crystal, space group, method, result
NbS2Sn, P63/mmc, r2SCAN, shear elastic modulus 33 GPa; E-modulus 87 GPa
CuKS4Y2, Cmcm, HSE06, calculated minimum direct energy gap 2.08 eV